{"formula": "the gas-phase dissociative electron attachment e⁻ + InMe(OMe) → In(OMe) + CH3⁻", "xc": "PBE0-D3(BJ)//ωB97X-D3(BJ)", "remark": "not checked against measurements", "thermochemical threshold energy at 0 K [eV]": 0.75}
{"formula": "the gas-phase dissociative ionization e⁻ + GaFBr2 → GaFBr + Br⁺ + 2 e⁻", "xc": "r²SCAN-D4//ωB97X-D3(BJ)", "remark": "not checked against measurements", "thermochemical threshold energy at 0 K [eV]": 15.32}
{"formula": "gas-phase ion-pair formation e⁻ + SiH3(CH2tBu) → SiH2(CH2tBu)⁺ + H⁻ + e⁻", "xc": "B2GP-PLYP-D3(BJ)//ωB97X-D3(BJ)", "remark": "not checked against measurements", "thermochemical threshold energy at 0 K [eV]": 10.04}
{"formula": "electron-induced dipolar dissociation (DD) of an isolated HfS molecule into Hf⁺ and S⁻", "xc": "CCSD(T)//ωB97X-D3(BJ)", "remark": "not checked against measurements; includes a large, rough spin-orbit shift; an atom's spin-orbit lowering may be too small", "thermochemical threshold energy at 0 K [eV]": 10.44}
{"formula": "gas-phase negative ion formation via e⁻ + SnF₂(NH₂) → SnF(NH₂)⁻ + F", "xc": "PBE0-D3(BJ)//ωB97X-D3(BJ)", "remark": "not checked against measurements", "thermochemical threshold energy at 0 K [eV]": 2.33}
{"formula": "gas-phase electron-impact reaction e + C₂F₅CH₂OH → CF₃CF₂CH₂⁺ + OH + 2e with rearrangement of the cation", "case": "parent molecule: 2,2,3,3,3-pentafluoro-1-propanol", "xc": "B2GP-PLYP-D3(BJ)//ωB97X-D3(BJ)", "remark": "this method's mean absolute error is over its lab check's limit", "thermochemical threshold energy at 0 K [eV]": 12.03}
{"formula": "gas-phase ion-pair formation e⁻ + TiCpBr3 → TiCpBr2⁺ + Br⁻ + e⁻", "xc": "ωB97M-V//ωB97X-D3(BJ)", "remark": "not checked against measurements", "thermochemical threshold energy at 0 K [eV]": 7.25}
{"formula": "the gas-phase dissociative electron attachment e⁻ + c-C4H3F5 → C4H2F5⁻ (SMILES FC1[CH]C(F)(F)C1(F)F) + H", "case": "parent molecule: 1,1,2,2,3-pentafluorocyclobutane", "xc": "PBE0-D3(BJ)//ωB97X-D3(BJ)", "remark": "not checked against measurements", "thermochemical threshold energy at 0 K [eV]": 1.69}
{"formula": "dissociative ionization of gaseous MoF₂Cl into MoF₂ + Cl⁺ + 2 e⁻ by electron impact", "xc": "CCSD(T)//ωB97X-D3(BJ)", "remark": "not checked against measurements", "thermochemical threshold energy at 0 K [eV]": 17.02}
{"formula": "gas-phase dissociative ionization e⁻ + TaMe → Ta⁺ + CH3 + 2 e⁻", "xc": "ωB97M-V//ωB97X-D3(BJ)", "remark": "not checked against measurements; an atom's spin-orbit lowering may be too small", "thermochemical threshold energy at 0 K [eV]": 10.18}
{"formula": "the gas-phase dissociative ionization e⁻ + InF3(C2H4) → InF2(C2H4) + F⁺ + 2 e⁻", "xc": "r²SCAN-D4//ωB97X-D3(BJ)", "remark": "not checked against measurements", "thermochemical threshold energy at 0 K [eV]": 22.12}
{"formula": "gas-phase EI fragmentation YOBr + e⁻ → [YBr]⁺ + O + 2e⁻", "xc": "r²SCAN-D4//ωB97X-D3(BJ)", "remark": "not checked against measurements", "thermochemical threshold energy at 0 K [eV]": 13.36}
{"formula": "gas-phase EI fragmentation CF₃CH₂CF₃ + e⁻ → [CF₃CH₂CF₂]⁺ + F + 2e⁻", "case": "parent molecule: 1,1,1,3,3,3-hexafluoropropane", "xc": "B2GP-PLYP-D3(BJ)//ωB97X-D3(BJ)", "remark": "this method's mean absolute error is over its lab check's limit", "thermochemical threshold energy at 0 K [eV]": 13.54}
{"formula": "dissociative ionization of gaseous CH₃CHFCH₃ into CH₃CFCH₃ + H⁺ + 2 e⁻ by electron impact", "case": "parent molecule: 2-fluoropropane", "xc": "CCSD(T)//ωB97X-D3(BJ)", "thermochemical threshold energy at 0 K [eV]": 17.76}
{"formula": "loss of F⁻ from MoSF₂ on gas-phase electron attachment to leave neutral MoSF", "xc": "B2GP-PLYP-D3(BJ)//ωB97X-D3(BJ)", "remark": "not checked against measurements; spin-contaminated", "thermochemical threshold energy at 0 K [eV]": 1.93}
{"formula": "the gas-phase ion-pair formation e⁻ + SiH3CH2SiH2Me → SiH2Me⁻ + CH2SiH3⁺ (rearranged) + e⁻", "case": "parent molecule: 1,3-disilabutane", "xc": "CCSD(T)//ωB97X-D3(BJ)", "remark": "not checked against measurements", "thermochemical threshold energy at 0 K [eV]": 9.66}